Calculated properties

According to LAK on r2SCAN geometries, an H atom (neighbours Ga at 1.57 Å (which has 4 O); nearest O at 2.45 and 2.49 Å) at an O vacancy with one H 2.9 Å away (charge 0; as H on metal; the missing O was bonded to 3 Ga; the metals nearest to the vacant site are Ga at 1.7 Å, Ga at 1.8 Å, Ga at 2.2 Å, Ga at 3.4 Å and Ga at 3.4 Å) in amorphous Ga-Zn oxide (Ga:Zn = 5:1) (remark: not checked against measurements; a learned potential made the glass; this form is never the stable one in HSE06) has an isotropic ¹H HFCC of 12.1 MHz, a ¹H hyperfine coupling tensor principal component (smallest in magnitude) of 11.0 MHz, a principal hyperfine parameter A$_{ii}$ of ¹H (second largest in magnitude) of 11.0 MHz and a ¹H HFCC (largest-magnitude principal component) of 14.3 MHz.

According to LAK on r2SCAN geometries, an H atom (neighbours Ga at 1.63 Å (which has 4 O), Zn at 1.74 Å (3 O); nearest O at 2.62 and 2.67 Å) at an O vacancy holding one H (charge 0; as H on metal; the missing O was bonded to 2 Ga and 1 Zn; nearest metals Ga at 1.6 Å, Zn at 1.8 Å, Ga at 3.0 Å, Zn at 3.3 Å and Ga at 3.4 Å) in a-GaZnO (Ga:Zn = 2:1) (remark: not checked against measurements; a learned potential made the glass; this form is never the stable one in HSE06) has an isotropic ¹H HFCC of 1.2 MHz, a ¹H hyperfine coupling tensor principal component (smallest in magnitude) of -0.2 MHz, a principal hyperfine parameter A$_{ii}$ of ¹H (second largest in magnitude) of 0.4 MHz and a ¹H HFCC (largest-magnitude principal component) of 3.6 MHz.